Calculated properties

ScZrMnB6 (space group #55) by r2SCAN meta-GGA → net moment 0.00 μB/atom
Li24MnO13(O2) (space group #2) by HSE06 hybrid DFT → net moment 0.00 μB/atom
fluorite-type lanthanum dihydride (space group #225) by r2SCAN meta-GGA → net moment 0.00 μB/atom
Y2Cr2S5 (space group #55) by r2SCAN+rVV10 (remark: the magnetic order is undecided) → net moment 0.00 μB/atom
HgWI6 (space group P42/mcm) by r2SCAN+rVV10 → net moment 0.00 μB/atom
Nb7WMn4Ge2 (space group Pmm2) by r2SCAN meta-GGA → net moment 0.00 μB/atom
Ge3WN4 (space group #26) by r2SCAN meta-GGA → net moment 0.00 μB/atom
ScPtSi (space group #62) by r2SCAN meta-GGA → net moment 0.00 μB/atom
Ga2NbO5 (space group #2) by r2SCAN meta-GGA (remark: the magnetic order is undecided) → net moment 0.01 μB/atom
Fe3Co2Al3 (space group #160) by r2SCAN meta-GGA → net moment 0.00 μB/atom
Zr6AlGe (space group P-6m2) by r2SCAN meta-GGA → net moment 0.00 μB/atom
CuAgC (space group #143) by r2SCAN meta-GGA → net moment 0.00 μB/atom
La2FeS4 (space group I-4m2) by r2SCAN+rVV10 → net moment 0.00 μB/atom
Nb2Mn3Sn (space group #194) by GGA-PBEsol → net moment 0.00 μB/atom
ZnGeF4 (space group #166) by r2SCAN meta-GGA → net moment 0.00 μB/atom
CoPdGe (space group #62) by r2SCAN meta-GGA → net moment 0.27 μB/atom